Computed values

Calculations on Ag₂SO₂ (space group P2₁3, No. 198) (element: Ag, temperature: 600, vacancies: 0) with PET-MAD corrected by r2SCAN, by classical dynamics (remark: an upper limit) yield a log tracer diffusion coefficient of Ag (or its upper limit) at 600 K in the perfect crystal of -5.70 log₁₀ of cm²/s and a log10 of Ag's ionic conductivity (or its upper limit) at 600 K in the perfect crystal, in dynamics under a potential corrected by DFT of -0.81 S/cm.
Calculations on AgAsS (space group Pnma) with PET-MAD corrected by r2SCAN, by classical dynamics (remark: an upper limit) yield a log tracer diffusion coefficient of Ag (or its upper limit) at 600 K in the perfect crystal of -8.47 log₁₀ of cm²/s and a log10 of Ag's ionic conductivity (or its upper limit) at 600 K in the perfect crystal, in dynamics under a potential corrected by DFT of -3.83 S/cm.
With PET-MAD corrected by r2SCAN, by classical dynamics, we obtain for Ag2Nb3Se6 (space group Pbcn) (element: Ag, temperature: 600, vacancies: 0) a log tracer diffusion coefficient of Ag (or its upper limit) at 600 K in the perfect crystal of -4.75 log₁₀ of cm²/s and an activation energy of Ag's diffusion in the perfect crystal, in dynamics under a potential corrected by DFT of 0.16 eV.
Calculations on Ag14Sb12O37 (space group R3) (element: Ag, temperature: 600, vacancies: 0) with PET-MAD corrected by r2SCAN, by classical dynamics yield a log tracer diffusion coefficient of Ag (or its upper limit) at 600 K in the perfect crystal of -5.22 log₁₀ of cm²/s, a log10 of Ag's ionic conductivity (or its upper limit) at 600 K in the perfect crystal, in dynamics under a potential corrected by DFT of -0.19 S/cm and an activation energy of Ag's diffusion in the perfect crystal, in dynamics under a potential corrected by DFT of 0.10 eV.